DFT results

Q: What does PBEsol+D3(BJ) give for a (112̄0)-oriented Al₂BP₂As surface (P3m1, trigonal) (5.5 Å thin film) (remark: doubtful: it includes the strain energy of another functional's geometry)?
A: The surface energy is 1.29 J/m².

Q: What does AM05 give for the (100) surface of MgLaNO (Pca21) (14.2 Å film) (remark: doubtful: it includes the strain energy of another functional's geometry)?
A: The surface energy is 0.86 J/m².

Q: What does HSE06 give for a (100)-oriented CdAs₂ surface (P4₁2₁2, tetragonal) (8.4 Å thin film)?
A: The surface energy is 0.63 J/m².

Task: estimate the r2SCAN result for the (10-10) surface of Y3ZnAl2 (P-3m1) (4.4 Å film).
Answer: surface energy 1.25 J/m²

Task: estimate the BEEF-vdW result for a (010)-oriented Ga₃PAs₂ surface (Cmc2₁, orthorhombic) (10.2 Å thin film) (remark: doubtful: it includes the strain energy of another functional's geometry).
Answer: surface energy 0.53 J/m²

Task: estimate the HSE06 result for a (010)-oriented InAgTe₂ surface (Pna2₁, orthorhombic) (13.6 Å thin film).
Answer: surface energy 0.22 J/m²

Q: What does PET-OMat-S (machine-learned potential) give for a (112̄0)-oriented Rh₂BaSb surface (R3̄m, rhombohedral) (4.5 Å thin film)?
A: The surface energy is 0.91 J/m².

Q: What does MACE-MPA-0 (machine-learned potential) give for the (010) surface of RhCo4Pt3 (C2/m) (6.6 Å film)?
A: The surface energy is 2.15 J/m².